Calculated properties

hydroxylated α-Al2O3(0001) surface with 5.1 terminal and 5.1 bridging OH groups per nm², surface Al atom (bonded to 4 O, and to Br of the adsorbate; 1.6 Å below the adsorbate-free surface's top heavy atom) beside reacted HBr (split into Br (on Al) and H (on O)), coverage = 0.73/nm2
functional: HSE06 ΔSCF on r2SCAN+rVV10 geometries
remark: its lab check passed, but had no case like this; other products may be lower
binding energy offset of the aluminum 2p3/2 photoemission peak from the substrate's own peak: 0.56 eV

low-cristobalite SiO2(101) covered with OCH3 at an areal density of 4.9 nm⁻², Al atom (in CH3AlCl; bonded to C and Cl, and to 2 O of the surface) of reacted AlMe2Cl (split into CH3AlCl (on O) and C2H6 (with CH3 from the slab, with no bond to the surface)), coverage = 0.61/nm2
functional: PBEsol ΔSCF on r2SCAN+rVV10 geometries
remark: not checked against measurements; other products may be lower
Al 2p3/2 binding energy shift relative to Al bonded to 2 C and Cl in gas-phase AlMe2Cl: -1.78 eV